cubic InSb in F-43m, fully relaxed (111)[1-10] shear deformation; r2SCAN; strain perpendicular to the slip plane at a shear strain of 1.4%: 0.0 %; strain perpendicular to the slip plane at a shear strain of 3.5%: 0.0 %; strain perpendicular to the slip plane at a shear strain of 7%: 0.0 %; strain perpendicular to the slip plane at a shear strain of 10.5%: 0.1 %; strain perpendicular to the slip plane at a shear strain of 14%: 0.2 %; strain perpendicular to the slip plane at a shear strain of 17.5%: 0.2 %
SnO2 in P42/mnm, rutile-type structure, in shear on (010) along [001], other stresses relaxed; r2SCAN; strain perpendicular to the slip plane at a shear strain of 1.4%: 0.0 %; strain perpendicular to the slip plane at a shear strain of 3.5%: 0.1 %; strain perpendicular to the slip plane at a shear strain of 7%: 0.4 %; strain perpendicular to the slip plane at a shear strain of 10.5%: 0.7 %; strain perpendicular to the slip plane at a shear strain of 14%: 1.0 %; strain perpendicular to the slip plane at a shear strain of 17.5%: 1.2 %
cubic Ru in Fm-3m, relaxed (111)[11-2] shear, constant hydrostatic P = 4 GPa, stress and strain measured from the pressurized state; r2SCAN (remark: past the first instability in r2SCAN); strain perpendicular to the slip plane at a shear strain of 10.5%: 0.4 %; strain perpendicular to the slip plane at a shear strain of 14%: 0.8 %; strain perpendicular to the slip plane at a shear strain of 17.5%: 1.2 %; strain perpendicular to the slip plane at a shear strain of 21%: 1.7 %; strain perpendicular to the slip plane at a shear strain of 24.5%: 2.2 %
orthorhombic HfO2 in Pca21, polar orthorhombic cell, lattice parameters b < c < a, shear along [100] on (001), other stresses fully relaxed; r2SCAN; strain perpendicular to the slip plane at a shear strain of 1.4%: 0.0 %; strain perpendicular to the slip plane at a shear strain of 3.5%: 0.1 %; strain perpendicular to the slip plane at a shear strain of 5.2%: 0.2 %; strain perpendicular to the slip plane at a shear strain of 6.1%: 0.2 %; strain perpendicular to the slip plane at a shear strain of 7%: 0.3 %; strain perpendicular to the slip plane at a shear strain of 7.4%: 0.4 %